Simulation summary

r2SCAN+rVV10 predicts that C13H11CuN3O6 in P-1 has a width of the fully spin-polarized energy window below the VBM of 0.22 eV and a width of the fully spin-polarized energy window above the CBM of 0.64 eV.
r2SCAN+U predicts that TiSn2V3(PO4)6 in P1, no. 1 has a width of the fully spin-polarized energy window below the VBM of 1.39 eV and a width of the fully spin-polarized energy window above the CBM of 0.99 eV.
r2SCAN+rVV10 gives Cm(H2PO2)3·H2O in P-1 a width of the fully spin-polarized energy window below the VBM of 0.73 eV and a width of the fully spin-polarized energy window above the CBM of 0.34 eV.
r²SCAN predicts that apatite-type Eu5(PO4)3Cl has a width of the fully spin-polarized energy window below the VBM of 4.84 eV and a width of the fully spin-polarized energy window above the CBM of 0.45 eV.
r2SCAN+U predicts that vanadium(III) oxyfluoride in C2, no. 5 has a width of the fully spin-polarized energy window below the VBM of 2.32 eV and a width of the fully spin-polarized energy window above the CBM of 1.43 eV.
r2SCAN+rVV10 predicts that Fr2LiAmI6 in Fm-3m, no. 225 has a width of the fully spin-polarized energy window below the VBM of 0.36 eV and a width of the fully spin-polarized energy window above the CBM of 2.89 eV.
r²SCAN predicts that EuSbO2I in Cmcm, no. 63 has a width of the fully spin-polarized energy window below the VBM of 2.68 eV and a width of the fully spin-polarized energy window above the CBM of 0.09 eV.
r²SCAN gives tripod kagome Gd3Mg2Sb3O14 a width of the fully spin-polarized energy window below the VBM of 0.09 eV and a width of the fully spin-polarized energy window above the CBM of 0.02 eV.
r2SCAN+rVV10 gives TlInPaBr6 in P-31c, no. 163 a width of the fully spin-polarized energy window below the VBM of 1.18 eV and a width of the fully spin-polarized energy window above the CBM of 0.42 eV.
r2SCAN+rVV10 gives Mg2ScCl6 in P-1, no. 2 a width of the fully spin-polarized energy window below the VBM of 4.37 eV and a width of the fully spin-polarized energy window above the CBM of 0.11 eV.
r2SCAN+U predicts that CuMn2(PO4)2 in P-1, no. 2 has a width of the fully spin-polarized energy window below the VBM of 0.93 eV and a width of the fully spin-polarized energy window above the CBM of 2.82 eV.
r2SCAN+U gives Ac2NiNpO8 in P-1 a width of the fully spin-polarized energy window below the VBM of 0.10 eV and a width of the fully spin-polarized energy window above the CBM of 0.01 eV.
r²SCAN predicts that K4IrO6 in R-3c, no. 167 has a width of the fully spin-polarized energy window below the VBM of 0.51 eV and a width of the fully spin-polarized energy window above the CBM of 0.11 eV.
r2SCAN+U predicts that Nd2Mo2O7 in I41/a, no. 88 has a width of the fully spin-polarized energy window below the VBM of 2.08 eV and a width of the fully spin-polarized energy window above the CBM of 1.33 eV.
r2SCAN+rVV10 gives C3H4EuN4O3 in P21/c, no. 14 a width of the fully spin-polarized energy window below the VBM of 4.61 eV and a width of the fully spin-polarized energy window above the CBM of 0.09 eV.
r2SCAN+U predicts that K2NpSnCl8 in P2/m, no. 10 has a width of the fully spin-polarized energy window below the VBM of 0.03 eV and a width of the fully spin-polarized energy window above the CBM of 0.74 eV.
r2SCAN+U gives CeMn2UO8 in I-4, no. 82 a width of the fully spin-polarized energy window below the VBM of 0.84 eV and a width of the fully spin-polarized energy window above the CBM of 0.82 eV.
r2SCAN+rVV10 gives K4Y3PuSe8 in R-3m a width of the fully spin-polarized energy window below the VBM of 0.95 eV and a width of the fully spin-polarized energy window above the CBM of 0.55 eV.
r2SCAN+U gives dicesium neptunyl tetrachloride in C2/m, no. 12 a width of the fully spin-polarized energy window below the VBM of 0.04 eV and a width of the fully spin-polarized energy window above the CBM of 0.55 eV.
r²SCAN gives Li2LaCeS4 in P2/m, no. 10 a width of the fully spin-polarized energy window below the VBM of 1.87 eV and a width of the fully spin-polarized energy window above the CBM of 0.11 eV.
r2SCAN+U gives Li2YUF8 in I-4 a width of the fully spin-polarized energy window below the VBM of 5.85 eV and a width of the fully spin-polarized energy window above the CBM of 0.17 eV.
r²SCAN predicts that Rh(Se2O5)(SeO4) in Cc, no. 9 has a width of the fully spin-polarized energy window below the VBM of 0.12 eV and a width of the fully spin-polarized energy window above the CBM of 1.60 eV.
r2SCAN+U gives FeCr(PO4)2 in R3, no. 146 a width of the fully spin-polarized energy window below the VBM of 0.61 eV and a width of the fully spin-polarized energy window above the CBM of 0.07 eV.
r2SCAN+U predicts that Bi12NiO20 in C2, no. 5 has a width of the fully spin-polarized energy window below the VBM of 0.20 eV and a width of the fully spin-polarized energy window above the CBM of 2.66 eV.